Within r2SCAN, interstitial O in amorphous In-Ga-Zn-O with an In:Ga:Zn atomic ratio of 2:1:2 (charge -2, as an oxide ion, with O bonded to Ga at 1.90 Å, In at 2.13 Å, In at 2.17 Å) (remark: a learned potential made the glass) is found to have a wavenumber of the highest harmonic normal mode of the defect in a frozen host of 560 cm-1 and a Bader charge on that O atom of -1.32 e.
Within r2SCAN, low-density amorphous InGaZnO4 (5.24 g/cm³) with one O atom replaced by F (charge -1, as a fluoride ion, with two electrons trapped near it, with F bonded to Zn at 1.92 Å, Zn at 2.35 Å, In at 2.41 Å) (remark: a learned potential made the glass; in a larger cell the conduction band may take its electrons) is found to have a wavenumber of the highest harmonic normal mode of the defect in a frozen host of 367 cm-1 and a Bader charge on that F atom of -0.79 e.
the fluorine-on-oxygen substitutional defect in Ga2O3 (amorphous) (charge -1, as a fluoride ion, with two electrons trapped near it, with F bonded to Ga at 1.98 Å, Ga at 2.02 Å) was studied in r2SCAN (remark: a learned potential made the glass), where its wavenumber of the highest harmonic normal mode of the defect in a frozen host equals 372 cm-1 and its Bader charge on that F atom equals -0.80 e.
Within r2SCAN, one absorbed water molecule (undissociated or split into a hydroxyl pair) in an amorphous oxide with cation ratio In:Ga:Zn = 3:1:2 (charge 0, as two hydroxyls, with O bonded to In at 2.19 Å, In at 2.21 Å, In at 2.27 Å, and O bonded to Zn at 2.03 Å, In at 2.10 Å) (remark: a learned potential made the glass) is found to have a wavenumber of the highest harmonic normal mode of the defect in a frozen host of 2992 cm-1 and a ⟨q_Bader⟩ of those O atoms of -1.30 e.
Within r2SCAN, one F atom replacing one O atom in amorphous In-Ga-Zn oxide (In:Ga:Zn atomic ratio 2:2:1) (charge +1, as a fluoride ion, with F bonded to Zn at 2.09 Å, Zn at 2.15 Å, In at 2.17 Å) (remark: a learned potential made the glass) is found to have a wavenumber of the highest harmonic normal mode of the defect in a frozen host of 385 cm-1 and a Bader charge on that F atom of -0.80 e.
one N atom replacing one O atom in amorphous In-Ga-Zn oxide (In:Ga:Zn atomic ratio 10:1:1) (charge -1, as a nitride ion, with N bonded to In at 2.11 Å, In at 2.13 Å, In at 2.16 Å, In at 2.38 Å) was studied in r2SCAN (remark: a learned potential made the glass), where its wavenumber of the highest harmonic normal mode of the defect in a frozen host equals 631 cm-1 and its Bader charge on that N atom equals -1.50 e.
Within r2SCAN, substitutional Cl on the O site in amorphous In-Zn-O (In:Zn = 2:1) (charge +1, as a chloride ion, with Cl bonded to In at 2.54 Å, In at 2.69 Å) (remark: a learned potential made the glass) is found to have a wavenumber of the highest harmonic normal mode of the defect in a frozen host of 265 cm-1 and a Bader charge on that Cl atom of -0.70 e.
Within r2SCAN, Cl on O's site in amorphous In-Zn oxide (In:Zn = 1:1) (charge -1, as a chloride ion, with two electrons trapped near it, with Cl bonded to In at 2.51 Å, In at 2.56 Å, In at 2.72 Å) (remark: a learned potential made the glass; in a larger cell the conduction band may take its electrons) is found to have a wavenumber of the highest harmonic normal mode of the defect in a frozen host of 289 cm-1 and a Bader charge on that Cl atom of -0.66 e.
Within r2SCAN, interstitial F in amorphous In-Ga-Zn-O with an In:Ga:Zn atomic ratio of 3:2:1 (charge -1, as a fluoride ion, with F bonded to Zn at 2.00 Å, In at 2.26 Å, Zn at 2.40 Å) (remark: a learned potential made the glass) is found to have a wavenumber of the highest harmonic normal mode of the defect in a frozen host of 350 cm-1 and a Bader charge on that F atom of -0.80 e.
interstitial oxygen in amorphous indium gallium oxide (In:Ga = 1:2) (charge -2, as an oxide ion, with O bonded to Ga at 1.92 Å, In at 2.04 Å, In at 2.07 Å) was studied in r2SCAN (remark: a learned potential made the glass), where its wavenumber of the highest harmonic normal mode of the defect in a frozen host equals 645 cm-1 and its Bader charge on that O atom equals -1.30 e.
interstitial oxygen in amorphous gallium zinc oxide (Ga:Zn = 1:5) (charge -2, as an oxide ion, with O bonded to Zn at 1.99 Å, Zn at 2.03 Å, Zn at 2.12 Å, Zn at 2.16 Å, Zn at 2.29 Å) was studied in r2SCAN (remark: a learned potential made the glass), where its wavenumber of the highest harmonic normal mode of the defect in a frozen host equals 455 cm-1 and its Bader charge on that O atom equals -1.30 e.
Within r2SCAN, one N atom replacing one O atom in amorphous In-Ga-Zn oxide (In:Ga:Zn atomic ratio 2:1:3) (charge -1, as a nitride ion, with N bonded to Ga at 1.86 Å, Zn at 1.93 Å, Ga at 1.98 Å, Zn at 2.15 Å) (remark: a learned potential made the glass) is found to have a wavenumber of the highest harmonic normal mode of the defect in a frozen host of 725 cm-1 and a Bader charge on that N atom of -1.55 e.
the chlorine-on-oxygen substitutional defect in In2O3 (amorphous) (charge +1, as a chloride ion, with Cl bonded to In at 2.48 Å, In at 2.53 Å, In at 2.68 Å, In at 2.82 Å) was studied in r2SCAN (remark: a learned potential made the glass), where its wavenumber of the highest harmonic normal mode of the defect in a frozen host equals 285 cm-1 and its Bader charge on that Cl atom equals -0.63 e.
Within r2SCAN, one absorbed water molecule (undissociated or split into a hydroxyl pair) in an amorphous oxide with cation ratio In:Ga:Zn = 1:1:2 (charge 0, as two hydroxyls, with O bonded to Ga at 1.85 Å, Zn at 2.07 Å, and O bonded to Zn at 2.03 Å, In at 2.19 Å, Zn at 2.44 Å) (remark: a learned potential made the glass) is found to have a wavenumber of the highest harmonic normal mode of the defect in a frozen host of 3674 cm-1 and a ⟨q_Bader⟩ of those O atoms of -1.28 e.
one N atom replacing one O atom in amorphous In-Ga-Zn oxide (In:Ga:Zn atomic ratio 1:4:1) (charge -1, as a nitride ion, with N bonded to Ga at 1.89 Å, Ga at 1.92 Å, Ga at 1.93 Å, Ga at 2.19 Å) was studied in r2SCAN (remark: a learned potential made the glass), where its wavenumber of the highest harmonic normal mode of the defect in a frozen host equals 716 cm-1 and its Bader charge on that N atom equals -1.62 e.
Within r2SCAN, interstitial F in amorphous In-Ga-Zn-O with an In:Ga:Zn atomic ratio of 2:3:1 (fluorine incorporated as fluoride, bridging two indium atoms at 2.09 and 2.23 Å, defect charge -1) (remark: a learned potential made the glass) is found to have a wavenumber of the highest harmonic normal mode of the defect in a frozen host of 418 cm-1 and a Bader charge on that F atom of -0.79 e.